MACE-MPA-0 (machine-learned potential) run on Ba2SrCd2 [P-3m1] finished: volume per atom = 43.4 Å³/atom
r²SCAN run on Pd5Mg [Cmmm, No. 65] finished: volume per atom = 15.1 Å³/atom
LDA run on ScInSe2 [R-3m, No. 166] finished: volume per atom = 23.5 Å³/atom
HSE12+SOC run on La2YGe [P4/mmm, No. 123] finished: volume per atom = 28.3 Å³/atom